formula	case	method	remark	oxygen-17 quadrupolar coupling C_Q [MHz]
a-InGaZnO₄ model prepared by cooling at 270 K/ps	O atom (bonded to 1 In, 1 Ga and 1 Zn; 2.67 Å from the defect) at an O vacancy holding one H (charge -1; as H on metal; the missing O was bonded to 2 In and 2 Zn; nearest metals Zn at 1.7 Å, Zn at 1.9 Å, In at 2.7 Å, In at 2.7 Å and Ga at 3.2 Å)	HSE06 on r2SCAN geometries	such values missed their lab check; a learned potential made the glass; metals trap two of the electrons, and in HSE06 such forms are almost never as stable as charge +1; includes a lasting rearrangement of the glass	2.82